Calculated properties

Within HLE17, Na2ZnTiTe4 (I-4) is found to have a calculated band gap of 1.09 eV. Within PET-OMat-S (machine-learned potential), RuNi4Si5 (Cmmm) is found to have a ΔH<sub>f</sub> of -0.32 eV per atom. Within r2SCAN meta-GGA, TlBa<sub>2</sub>PCl<sub>2</sub> (#187) (-2.25% strain along [1-100], no Poisson relaxation) is found to have an average nearest-neighbor distance ⟨d<sub>NN</sub>⟩ of 3.181 Å, a minimum distance from P to its nearest neighbors of 3.135 Å and a longest P bond length in the first coordination shell of 3.141 Å. ZrHgCu<sub>2</sub>S<sub>2</sub>Te<sub>2</sub> (#5) was studied in r2SCAN meta-GGA, where its mean atomic volume equals 25.5 Å3/atom. MgCdSeTe (#160) was studied in evGW@r2SCAN, where its calculated smallest valence-to-conduction band gap at the same k-point equals 2.448 eV. Within rev-vdW-DF2, Hf3PtS7Se (P3m1) is found to have an arithmetic mean of the Voigt and Reuss shear moduli of 29.03 GPa, a VRH-averaged elastic modulus E of 70.56 GPa, a c<sub>11</sub> of 151.6 GPa, a c<sub>12</sub> of 33.09 GPa and a c<sub>13</sub> of 12.25 GPa. Ra2SrAl2As4 (C2/m) was studied in HSE06 hybrid DFT (remark: doubtful: it includes the strain energy of another functional's geometry), where its ΔH<sub>f</sub> equals -1.04 eV per atom. Within DFT-LDA, C<sub>11</sub>H<sub>12</sub>FIN<sub>4</sub>O<sub>3</sub> (#1) is found to have a hole conductivity effective mass (directional harmonic mean) of 2.403 m_e.